DFT results

HfOS (P213) / r²SCAN / energy separation between the two highest valence bands 0.00 eV
Li2BaGeTeSe3 (Cm) / r2SCAN+rVV10 / energy separation between the two highest valence bands 0.43 eV
Ta9O21(PO4) (I-4) / r²SCAN / energy separation between the two highest valence bands 0.00 eV
BaGeSe2 (C2/c) / r2SCAN+rVV10 / energy separation between the two highest valence bands 0.12 eV